Computed values

Q: What does vdW-DF-cx give for a (11$\bar{2}$0)-oriented surface of CoGe$_{2}$Sr [R$\bar{3}$m] (t$_{film}$ = 8.0 Å)?
A: The workfunction is 3.22 eV.